Simulation summary

We ran DD-RSH-CAM+SOC on Sr2K2AsPO8 (Amm2) (on the lattice of Sr2Ag2AsPO8) and found that its calculated E_g (direct) is 8.776 eV.
We ran PET-OMat-S (machine-learned potential) on ordered In0.75Ga0.25P0.25Sb0.75 (Pm, #6) and found that its E_f is -0.11 eV atom⁻¹.
When Hf2C (R-3m, #166) is calculated with PBEsol, the single-crystal elastic constant C13 is 78.32 GPa, the single-crystal elastic constant C33 is 253.5 GPa, the single-crystal elastic constant C44 is 49.31 GPa, the polycrystalline Poisson's ratio ν (Hill average) is 0.279, the longitudinal sound speed in the polycrystalline material is 4.412 km/s and the isotropic aggregate V_S is 2.444 km/s.
When Cd2SnSiAs4 (I-42m) (+3.6% uniaxial strain along [100]) is calculated with PBEsol, the volume is 26.0 Å³ per atom.
When Ca3CdF8 (Pm-3m, #221) is calculated with HSE06+BSE, the ground-state direct-exciton binding energy is 1.316 eV and the n at 589 nm including e–h interaction is 1.567.
When ordered GaTe0.25Se0.25S0.5 (Cm, #8) is calculated with rVV10, the volume is 26.0 Å³ per atom.
When Mn4Zn3GaPb4 (Amm2, #38) is calculated with HSE06 (remark: not the ground state), the electronic density of states near the Fermi level (within about 0.4 eV) is 0.336 states/eV per atom, the degree of spin polarisation around E_F is -13.60 % and the max. atomic spin moment m_s is 4.340 μ_B.
When NaGaIn2Br6 (R-3, #148) is calculated with DD-PBE0, the calculated E_g (direct) is 3.336 eV.
When NbW2Mo9 (Immm, #71) is calculated with r²SCAN, the electronic density of states near the Fermi level (within about 0.4 eV) is 0.535 states/eV per atom, the ω_max(Γ) of the simulation cell is 270.6 cm⁻¹ and the mixing enthalpy with respect to Immm NbMo3 and Immm WMo3 is -4.521 meV per atom.
When GaAl2BP4 (P3m1) is calculated with PBEsol, the volume is 18.1 Å³ per atom.
We ran HSE06 on GeCu2O4 (C2/c, #15) (remark: without LO-TO splitting) and found that its highest optical phonon frequency at Γ is 814 cm⁻¹.
When BaPbF4 (P4/mmm, #123) is calculated with PBEsol+D3, the hole effective mass (harmonic mean over directions) is 2.774 mₑ, the VRH shear modulus G is 24.70 GPa, the VRH Young's modulus is 66.85 GPa, the polycrystalline Poisson's ratio ν (Hill average) is 0.353 and the longitudinal sound speed in the polycrystalline material is 4.109 km/s.
We ran HSE06 on Sr2CAs2ClBr (Cm) and found that its calculated VBM–CBM gap is 1.85 eV.
When MgSe (P42/mnm) is calculated with evGW0@r²SCAN, the calculated VBM–CBM gap is 4.51 eV. As measured, MgSe (zincblende, F-43m) has a band gap of 4.0 eV.
When MgNiCuSn (F-43m, #216) is calculated with HSE03, the K_0 is 104 GPa.
We ran r²SCAN+D3(BJ) on BiSbAs2 (R3m, #160) (uniaxially strained by -1% along [1-100]) (remark: doubtful) and found that its mean Fermi velocity ⟨v_F⟩ is 5.024 10⁵ m/s.